{"compound": "wurtzite aluminum nitride", "system": "Li_Al-Be_Al, charge -1, spin 1, about C1 symmetry, nucleus: Al with 4 N at 1.88 to 1.89 Å, 1.89 Å from the atom with the most spin", "method": "PBEsol on HSE06 geometries", "remark": "the isotropic part lacks core polarization", "isotropic hyperfine parameter a for ²⁷Al [MHz]": -12.7, "²⁷Al anisotropic hyperfine constant b (A∥ = a + 2b) [MHz]": 0.51}
{"compound": "alpha-Al2O3", "space_group": "R-3c", "system": "Ca on Al's site, charge 0, spin 1/2, about C1 symmetry, nucleus: Al with 6 O at 1.80 to 2.03 Å, 1.96 Å from the atom with the most spin", "method": "r2SCAN on HSE06 geometries", "remark": "the isotropic part lacks core polarization", "isotropic hyperfine parameter a for ²⁷Al [MHz]": -12.4, "²⁷Al anisotropic hyperfine constant b (A∥ = a + 2b) [MHz]": -0.53}
{"compound": "baddeleyite (zirconia)", "system": "H_i-Al_Zr, charge +1, spin 1/2, about C1 symmetry, nucleus: Al with 6 O at 1.88 to 2.17 Å, part of the defect, 2.95 Å from the atom with the most spin", "method": "PBEsol on HSE06 geometries", "remark": "a lower, rearranged state exists; the isotropic part lacks core polarization", "isotropic hyperfine parameter a for ²⁷Al [MHz]": -0.03, "²⁷Al anisotropic hyperfine constant b (A∥ = a + 2b) [MHz]": 0.42}
{"compound": "diamond (carbon)", "system": "Sn_C-Al_C, charge 0, spin 1/2, about Cs symmetry, nucleus: Al with 9 C at 1.76 to 2.25 Å and 1 Sn at 2.32 Å, part of the defect, 1.76 Å from the atom with the most spin", "method": "PBEsol on HSE06 geometries", "remark": "the isotropic part lacks core polarization", "isotropic hyperfine parameter a for ²⁷Al [MHz]": -30.4, "²⁷Al anisotropic hyperfine constant b (A∥ = a + 2b) [MHz]": 7.81}
{"compound": "monoclinic hafnium oxide", "system": "Sc_Hf-Al_Hf, charge -1, spin 1/2, about C1 symmetry, nucleus: Al with 6 O at 1.84 to 2.18 Å, part of the defect, 1.87 Å from the atom with the most spin", "method": "PBEsol on HSE06 geometries", "remark": "this charge is never the stable one; the isotropic part lacks core polarization", "isotropic hyperfine parameter a for ²⁷Al [MHz]": -13.7, "²⁷Al anisotropic hyperfine constant b (A∥ = a + 2b) [MHz]": 0.87}